Calculated properties

r2SCAN gives a (101)-oriented tetragonal Mo<sub>3</sub>Ge<sub>2</sub>Si<sub>4</sub> surface in I4/mmm, No. 139 (t<sub>film</sub> = 9.6 Å) a work function of 4.70 eV.